First-principles data

[DFT (PBEsol)] ZrTiNbN3 (No. 44), Va_Zr⁰, supercell size: 30 atoms: average nearest-neighbor outward relaxation at the defect site = 0.019 angstrom, maximum change in position of a host atom = 0.175 angstrom
[DFT-LDA] Pt (Fm-3m): DOS within ~0.4 eV of EF = 1.510 states/eV per atom
[rev-vdW-DF2] alpha-Ga2O3 (R-3c), (0001) surface, 11.2 Å film: conduction band minimum below the vacuum level = 4.32 eV; vs experiment: Ga2O3 (C2/m): electron affinity = 4 eV (approximate)
[DFT (PBEsol)] Li2BiNbO6 (No. 146): volume per atom = 11.0 Å^3/atom
[MACE-MPA-0 (machine-learned potential)] Ti2SiGe (Cmmm), (010) surface, 4.3 Å film: surface formation energy = 1.06 J/m²
[DFT (PBEsol)] In3Al2GaSe4Te2, 2D sheet: hole eff. mass (directional harmonic avg.) = 0.264 m_0, mixing enthalpy ΔH_mix with respect to In3Ga3Se4Te2 and In3Al3Se4Te2 in the same 2D structure = 3.309 meV/atom
[DFT (PBEsol)] RuIrGaAl (No. 99), (110) surface, 6.3 Å thick film: surface formation energy = 2.23 J/m²
[PET-MAD-S 1.6 (machine-learned potential)] NaAgAu2F8 (No. 97): ΔHf = -1.61 eV/atom
[hybrid DFT (HSE06)] Hf3Zr3N4O6 (No. 8): calculated maximum gap around the Fermi energy = 4.085 eV, calculated energy gap between occupied and unoccupied states = 4.085 eV
[DFT (PBEsol)] HfZrO4 (P21/c), (010) surface, 4.8 Å film: valence band maximum below the vacuum level = 7.63 eV
[DFT-LDA] NiSnAs2 (No. 160), (11-20) surface, 8.0 Å thick film: work function φ = 4.46 eV
[SCAN] BiGaCS (R3m), sheet, 2 layers: calculated Eg (direct) = 0.440 eV
[DFT (PBEsol)] Ni, (001) surface, 10.4 Å thick film: DOS within ~0.2 eV of EF = 1.648 states/eV per atom, spin polarisation near the Fermi level = -80.55 %, maximum local spin moment = 0.768 μB
[DFT-LDA] CdZnSSe (No. 25), Ag_Cd, 1/8 substitution (remark: doubtful: it includes the strain energy of another functional's geometry): substitutional energy = 1.68 eV
[DFT (PBE)] ZnHfO3 (No. 12): mass density = 7.600 g/cc, nearest-neighbor distance averaged over all atoms = 1.987 angstrom, unit-cell parameter a = 13.17 angstrom, b-axis lattice constant = 3.254 angstrom, c-axis lattice parameter = 6.146 angstrom, β (conventional cell) = 104.5 °
[WC] GaCl2 (No. 52), (001) surface, 9.5 Å thick film (remark: doubtful: it includes the strain energy of another functional's geometry): surface formation energy = 0.09 J/m²